DFT results

Within r²SCAN+rVV10, K$_{2}$SrThSe$_{4}$ [P2/m, monoclinic] is found to have an electron effective mass of 0.82 m_e.
Within r2SCAN, lanthanum fluoroselenide (LaSeF) [P6$_{3}$/mmc, hexagonal] is found to have an electrons per atom (filled shells, F 2p) of 5.4 and a band centre from the valence band top (filled shells, F 2p) of -5.19 eV.
Ba$_{2}$Pd$_{4}$Bi$_{3}$As [P$\bar{4}$m2, tetragonal] was studied in r²SCAN+rVV10, where its states at Fermi level with spin-orbit coupling equals 0.52 per eV per atom.
Sr$_{4}$CuFe$_{3}$O$_{12}$ [Im$\bar{3}$m, cubic] was studied in r²SCAN+U, where its interband ε2 (0.5 eV) equals 22, its interband ε2 (0.75 eV) equals 7.8, its interband ε2 (1 eV) equals 5.7, its interband ε2 (1.25 eV) equals 5.9, its interband ε2 (1.5 eV) equals 6.5 and its interband ε2 (2 eV) equals 3.3.
C$_{24}$H$_{20}$AsI [I$\bar{4}$, tetragonal] was studied in r²SCAN+rVV10, where its electron mass (along c) equals 2.6 m_e.
LaMg3Sn2 [C2/m] was studied in r2SCAN, where its bulk modulus equals 50 GPa.
LiCaBi [Pnma, orthorhombic] was studied in r²SCAN+rVV10, where its energy above hull equals 0.0 meV/atom, its cohesive energy equals 3.10 eV/atom, its density equals 5.53 g/cm³ and its formation energy with spin-orbit coupling equals -0.943 eV/atom.
KAuS$_{5}$ [Ibam, orthorhombic] was studied in r²SCAN + SOC, where its valence spin splitting equals 0.00 meV, its valence spin splitting coefficient α equals 0.00 eV Å, its conduction spin splitting equals 0.00 meV and its conduction spin splitting coefficient α equals 0.00 eV Å.